With DFT-HSE06, we obtain for substitutional Mg on the Ga site in β-Ga2O3 (charge +1, spin 1, on the Ga site with 6 O at a mean 2.00 Å, about C1 symmetry, nucleus: Ga with 4 O at 1.82 to 1.90 Å, 4.3 Å from the atom with the most spin, mean of 2 alike) (remark: the sign means little, as η is near 1) a ⁶⁹Ga quadrupole coupling constant of 26.6 MHz and an EFG asymmetry parameter η of 0.90.
Calculations on the Ga–N complex (Ga_Zn–N_O) in ZnGaInO4 [No. 10] (Ga and Zn ordered in rows, charge +1, spin 1/2, on the O site with 2 Ga and 2 Zn at a mean 2.03 Å, about Cs symmetry, nucleus: Ga with 4 O at 1.87 to 2.17 Å and 1 N at 1.96 Å, 1.96 Å from the atom with the most spin, mean of 2 alike) with PBEsol on HSE06 geometries yield a ⁶⁹Ga quadrupole coupling constant of 12.5 MHz and a Voronoi spin population of the atom of -0.006 electrons.
Calculations on the C–Ga complex (C_Si–Ga_Si) in alpha-quartz SiO2 (charge 0, spin 1/2, about C1 symmetry, nucleus: Ga with 4 O at 1.77 to 1.95 Å, part of the defect, 3.55 Å from the atom with the most spin) with PBEsol on HSE06 geometries yield a ⁶⁹Ga quadrupole coupling constant of 51.5 MHz and a Voronoi spin population of the atom of 0.000 electrons.
With PBEsol on HSE06 geometries, we obtain for substitutional Cu on the Ga site in wurtzite GaN (charge +1, spin 3/2, about C3v symmetry, nucleus: Ga with 4 N at 1.94 to 1.96 Å, 6.37 Å from the atom with the most spin, mean of 6 alike) (remark: the sign means little, as η is near 1) a ⁶⁹Ga quadrupole coupling constant of 1.97 MHz.
Calculations on substitutional Ga on the Al site in corundum (Al2O3) (charge +1, spin 1/2, about C1 symmetry, nucleus: Ga with 5 O at 1.83 to 2.04 Å, part of the defect, 2.4 Å from the atom with the most spin) with r²SCAN on HSE06 geometries yield a ⁶⁹Ga quadrupole coupling constant of 23.0 MHz and a Voronoi spin population of the atom of 0.000 electrons.